DFT results

[r2SCAN molecular dynamics] Ru(0001), with a quarter layer of O in hcp hollows (2×2), recoil ejection of Ru from the surface, kick along the outward normal to the Ru atom, which has 10 Ru-Ru and 1 Ru-O bonds to the surface and lies 1.14 Å below the highest atom, 1.01 nm² cell at 0 K, one trajectory after a recoil of 9.66 eV: vertical rise Δz of Ru at 127.47 fs = 3.52 Å, vertical rise Δz of Ru at 163.47 fs = 4.02 Å